With G0W0 from r²SCAN, before the exciton, we obtain for MgTi2N2Cl4 in C2/m a calculated band gap by G0W0, before the exciton of 3.86 eV.
Calculations on orthorhombic potassium arsenate monobasic with G0W0 from r²SCAN, before the exciton yield a calculated band gap by G0W0, before the exciton of 7.76 eV.
Calculations on LiSrP in P63/mmc with G0W0 from r²SCAN, before the exciton yield a calculated band gap by G0W0, before the exciton of 2.54 eV.
Calculations on MgPH2Br in Pmm2 with G0W0 from r²SCAN, before the exciton yield a calculated band gap by G0W0, before the exciton of 5.53 eV.
Calculations on LuAP (lutetium orthoaluminate) with G0W0 from r²SCAN, before the exciton yield a calculated band gap by G0W0, before the exciton of 8.75 eV.
Calculations on lithium metagallate in Pna2_1 with G0W0 from r²SCAN, before the exciton yield a calculated band gap by G0W0, before the exciton of 6.20 eV.
Calculations on diboron trioxide-II with G0W0 from r²SCAN, before the exciton yield a calculated band gap by G0W0, before the exciton of 12.09 eV.
With G0W0 from r²SCAN, before the exciton, we obtain for rubidium trichlorostannate in Pnma a calculated band gap by G0W0, before the exciton of 2.97 eV.
Calculations on potassamide in P2_1/m with G0W0 from r²SCAN, before the exciton yield a calculated band gap by G0W0, before the exciton of 5.04 eV.
Calculations on vacancy-ordered double perovskite Rb2HfBr6 in Fm-3m with G0W0 from r²SCAN, before the exciton yield a calculated band gap by G0W0, before the exciton of 5.70 eV.
With G0W0 from r²SCAN, before the exciton, we obtain for LiBePO4 in I-4 a calculated band gap by G0W0, before the exciton of 10.39 eV.
With G0W0 from r²SCAN, before the exciton, we obtain for lithium metaborate in P2_12_12_1 a calculated band gap by G0W0, before the exciton of 11.49 eV.